First-principles data

With r²SCAN+rVV10, we obtain for Ruddlesden-Popper Ba2ZrS4(001) deposited on aragonite-type LaBO3(101) a separation work of 1.12 J m-2, a minimum atom–atom distance between film and substrate of 2.71 Å and an interface dipole of 0.224 eV.

With r²SCAN+rVV10, we obtain for rhombohedral Bi4Se3(0001) deposited on hexagonal Pm(0001) a separation work of 2.11 J m-2, a minimum atom–atom distance between film and substrate of 2.74 Å and a contact potential difference Φ(Bi4Se3) − Φ(Pm) of 1.47 eV.